According to PBEsol on HSE06 geometries, an Al_Ti center in anatase (titanium dioxide) (charge 0, spin 1/2, about Cs symmetry, nucleus: Ti with 6 O at 1.84 to 2.07 Å, 2.07 Å from the atom with the most spin) (remark: a lower, rearranged state exists) has an isotropic HFCC of titanium-47 of 2.67 MHz, a ⁴⁷Ti anisotropic hyperfine coupling b (A∥ = a + 2b) of -0.15 MHz, a ⁴⁷Ti quadrupolar coupling constant of 15.8 MHz and an integrated spin magnetization in the atom's Voronoi volume of -0.022 electrons.